DFT results

| Formula | Symmetry | Theory | Result |
|---|---|---|---|
| monoclinic Dy2Al3Si2 | C2/m | DFT (r2SCAN) | shortest Si–Si distance 2.37 Å; Al–Si nearest-neighbor distance 2.60 Å; Dy–Si nearest-neighbor distance 2.88 Å |
| RbPtGe2 | Cmcm | DFT (r2SCAN) | DOS(E_F) (with SOC) 0.39 per eV per atom |